DFT results

formula; symmetry; system; theory; result
ordered Mg0.5Zn0.5S0.5Se0.5; Pm; (001)-plane biaxial strain: -1.6%; evGW0@r2SCAN; theoretical minimum direct band gap 3.772 eV
C5H12O4; I-4; at 2 GPa; HSE06+D3; "theoretical minimum direct band gap 7.049 eV; directional harmonic mean hole mass ⟨1/mh*⟩⁻¹ 2.369 m₀"